First-principles data

Task: estimate the DFT (r2SCAN) result for Bi2RuO6 (P-1).
Answer: ρ 8.67 g/cm³, energy above the convex hull of competing phases 17 meV atom⁻¹ and E_coh 4.25 eV per atom

Task: estimate the DFT (r2SCAN) result for SmRu2Al10 (Cmcm).
Answer: ρ 4.91 g/cm³, energy above the convex hull of competing phases -42 meV atom⁻¹ and density of states at the Fermi level 0.23 per eV per atom

Task: estimate the DFT (r2SCAN) result for Ti2ReO6 (Pbcn).
Answer: ρ 6.67 g/cm³, energy above the convex hull of competing phases 71 meV atom⁻¹ and E_coh 6.47 eV per atom

Q: What does DFT (r2SCAN) give for Sc2Ta3Ir5 (Pmma)?
A: The ρ is 16.07 g/cm³, the E_coh is 7.56 eV per atom and the density of states at the Fermi level is 0.354 per eV per atom.

Q: What does DFT (r2SCAN) give for BaCdSbCl (P4/nmm)?
A: The ρ is 5.52 g/cm³, the energy above the convex hull of competing phases is 24 meV atom⁻¹ and the E_coh is 3.26 eV per atom.

Q: What does DFT (r2SCAN) give for LaYCrO6 (P4/nmm)?
A: The ρ is 4.29 g/cm³, the energy above the convex hull of competing phases is 212 meV atom⁻¹ and the E_coh is 5.99 eV per atom.

Task: estimate the DFT (r2SCAN) result for LaTmMn2C2 (P-4m2).
Answer: ρ 7.03 g/cm³ and density of states at the Fermi level 0.35 per eV per atom

Task: estimate the r2SCAN+rVV10 result for ScInSe3 (Cmc21).
Answer: ρ 4.96 g/cm³, energy above the convex hull of competing phases 29 meV atom⁻¹ and E_coh 4.29 eV per atom

Task: estimate the r2SCAN+rVV10 result for BiSbF (C2/m).
Answer: ρ 7.85 g/cm³, energy above the convex hull of competing phases 39 meV atom⁻¹, E_coh 3.23 eV per atom and density of states at the Fermi level 0.07 per eV per atom

Task: estimate the r2SCAN+U result for RbSrFe3O6 (P21).
Answer: ρ 3.62 g/cm³ and energy above the convex hull of competing phases 51 meV atom⁻¹

Q: What does DFT (r2SCAN) give for CrGe3 (P-3m1)?
A: The ρ is 5.44 g/cm³, the energy above the convex hull of competing phases is 120 meV atom⁻¹, the E_coh is 3.67 eV per atom and the density of states at the Fermi level is 0.15 per eV per atom.

Task: estimate the DFT (r2SCAN) result for TbMoFe11 (Imm2).
Answer: ρ 8.30 g/cm³, energy above the convex hull of competing phases 53 meV atom⁻¹ and density of states at the Fermi level 0.66 per eV per atom